Simulation summary

When BaPd2P2 (space group P4/mmm) is calculated with r2SCAN (remark: without LO-TO splitting), the highest optical phonon frequency at Γ is 351 cm^-1. When RbEr2Cu3S5 (space group Cmcm) is calculated with r2SCAN, the root-mean-square displacement of Rb along one axis at 0 K is 0.050 Å, the root-mean-square displacement of Er along one axis at 0 K is 0.034 Å, the root-mean-square displacement of Cu along one axis at 0 K is 0.056 Å and the root-mean-square displacement of S along one axis at 0 K is 0.050 Å.